Simulation summary

Calculations on a neutral Ge vacancy (next to 4 Se) in Ge4SSe7 [C2] (36-atom cell, from the pure elements) with DFT-PBE yield a formation energy of 2.25 eV. With DFT (LDA), we obtain for a neutral germanium-on-silicon antisite (next to 1 Ge and 3 Si) in Sn3Ge4Si3 [Cm] (30-atom supercell, elemental reference states) (remark: doubtful: it includes the strain energy of another functional's geometry) a formation energy of -0.14 eV. Calculations on the neutral sulfur vacancy in ullmannite (nickel antimony sulfide) (24-atom supercell, elemental reference states) with DFT-PBEsol yield a formation energy of 2.07 eV. Calculations on a neutral Sn-on-Cd antisite in CdSnSi2O6 [C2/c] (40-atom cell, from the pure elements) with DFT-PBEsol yield a formation energy of 0.64 eV. Calculations on a neutral O vacancy in alpha-SnO [P4/nmm] (32-atom cell, Sn-rich) with vdW-DF-C09 (remark: doubtful: it includes the strain energy of another functional's geometry) yield a formation energy of 1.12 eV. Calculations on the neutral silicon vacancy (site 4 of 4) in GeSi2 [C2/m] (36-site supercell, μ_Si at the Si-rich limit) with MACE-MPA-0 (machine-learned potential) yield a formation energy of 2.64 eV. Calculations on a neutral Al vacancy (site 2 of 2) in GaAl3O6 [R-3] (40-atom cell, from the pure elements) with DFT-PBE yield a formation energy of 10.74 eV. With MACE-MPA-0 (machine-learned potential), we obtain for the neutral phosphorus vacancy in Ga2PAs [Cm] (36-atom supercell under -0.75% (11-20) biaxial strain ({110} of the parent cubic lattice), pure-element chemical potentials) a formation energy of 2.38 eV. With MACE-MPA-0+D3(BJ) (machine-learned potential), we obtain for a neutral aluminum interstitial in CuAu-I GaAlAs2 (32-atom supercell, elemental reference states) a formation energy of 1.66 eV. Calculations on a neutral Si vacancy (next to 1 Mo, 5 Si and 4 W) in WMoSi4 [P4/mmm] (24-atom cell, from the pure elements) with DFT-PBEsol yield a formation energy of 3.08 eV. With LAK, we obtain for the neutral antimony vacancy in anti-Th3P4-type La4Sb3 (28-site supercell, μ_La at the La-rich limit) (remark: doubtful: it includes the strain energy of another functional's geometry) a formation energy of 0.63 eV. Calculations on the neutral nickel vacancy (9-fold site) in Ni2Al5 [P6_3/mmc] (28-site supercell, μ_Al at the Al-rich limit) with PET-OMat-S (machine-learned potential) yield a formation energy of 0.44 eV. Calculations on the neutral selenium vacancy (next to 4 Cd) in Cd3Hg2S3Se2 [R3m] (40-atom supercell, elemental reference states) with SevenNet-0+D3(BJ) (machine-learned potential) yield a formation energy of 2.49 eV. With DFT (LDA), we obtain for the neutral yttrium vacancy in YSc3O6 [R3] (40-atom supercell, elemental reference states) (remark: doubtful: it includes the strain energy of another functional's geometry) a formation energy of 13.16 eV. Calculations on a neutral phosphorus-on-manganese antisite in MnRhP4 [P2/m] (24-atom supercell, elemental reference states) with DFT (LDA) yield a formation energy of 4.13 eV. Calculations on a neutral interstitial lithium atom in GeSi5 [P3m1] (24-site supercell, μ_Ge at the Ge-rich limit) with SCAN (remark: doubtful: it includes the strain energy of another functional's geometry) yield a formation energy of 0.45 eV. With DFT-PBE, we obtain for a neutral Ga-on-In antisite (4-fold site) in In2GaAlO6 [P1] (30-atom cell, from the pure elements) (remark: doubtful: it includes the strain energy of another functional's geometry) a formation energy of -1.24 eV. Calculations on a neutral Ni vacancy in delta-Al3Ni2 [P-3m1] (30-atom cell, Al-rich) with PET-OMat-S (machine-learned potential) yield a formation energy of 0.43 eV. With AM05, we obtain for a neutral aluminum-on-titanium antisite (site 2 of 3) in Ti3Co4Al5 [Pm] (24-atom supercell, elemental reference states) (remark: doubtful: it includes the strain energy of another functional's geometry) a formation energy of 0.68 eV. Calculations on the neutral antimony vacancy (next to 1 Al and 3 Ga) in GaAl2Sb3 [P3m1] (24-atom supercell, elemental reference states) with PBEsol+D3(BJ) (remark: doubtful: it includes the strain energy of another functional's geometry) yield a formation energy of 3.28 eV. With DFT-PBEsol, we obtain for a neutral silicon-on-tin antisite in Mg2SnSiN4 [I-4] (32-atom supercell, elemental reference states) a formation energy of -2.90 eV. With DFT (LDA), we obtain for a neutral germanium-on-tin antisite in SnGeO2 [P4/nmm] (32-atom supercell, elemental reference states) (remark: doubtful: it includes the strain energy of another functional's geometry) a formation energy of 0.48 eV. Calculations on a neutral N vacancy in a sheet of HfNI (under -2% of biaxial strain in its plane, 24-atom cell, from the pure elements) with revPBE (remark: doubtful: it includes the strain energy of another functional's geometry) yield a formation energy of 3.45 eV. Calculations on a neutral N vacancy in δ-WN [P-6m2] (36-atom cell, N-rich) with DFT-PBEsol yield a formation energy of 0.03 eV. Calculations on a neutral phosphorus-on-arsenic antisite in Al2PAs [R3m] (28-atom supercell under +4.5% (0001) biaxial strain ({111} of the parent cubic lattice), pure-element chemical potentials) with r2SCAN+D3(BJ) (remark: doubtful: it includes the strain energy of another functional's geometry) yield a formation energy of -0.11 eV. With DFT-PBE, we obtain for a neutral Zr-on-Ge antisite (site 2 of 2) in HfZrGe2O8 [I-4] (24-atom cell, from the pure elements) (remark: doubtful: it includes the strain energy of another functional's geometry) a formation energy of -4.57 eV. With PBEsol+D3(BJ), we obtain for the neutral oxygen vacancy in MgO (magnesium oxide) (54-site supercell, μ_O at the O-rich limit) (remark: doubtful: it includes the strain energy of another functional's geometry) a formation energy of 7.30 eV. Calculations on a neutral silicon-on-carbon antisite in SnSi3C4 [P-43m] (32-atom supercell, elemental reference states) with PBE+D3(BJ) yield a formation energy of 2.87 eV. Calculations on a neutral mercury-on-sulfur antisite (site 1 of 6) in Cd2HgS3 [P3m1] (36-atom supercell, elemental reference states) with DFT-PBEsol (remark: doubtful) yield a formation energy of 1.87 eV. With r2SCAN+rVV10, we obtain for a neutral sulfur interstitial in Ti3SnS8 [P-3m1] (36-atom supercell, elemental reference states) (remark: doubtful: it includes the strain energy of another functional's geometry) a formation energy of 1.69 eV. Calculations on a neutral phosphorus-on-antimony antisite in Al6PAs4Sb [P3m1] (48-atom supercell, elemental reference states) with DFT-PBEsol (remark: doubtful: it includes the strain energy of another functional's geometry) yield a formation energy of -1.04 eV. With PET-MAD-S 1.6 (machine-learned potential), we obtain for the neutral tantalum vacancy in TaNbN2 [Pmm2] (32-atom supercell, elemental reference states) a formation energy of 2.41 eV.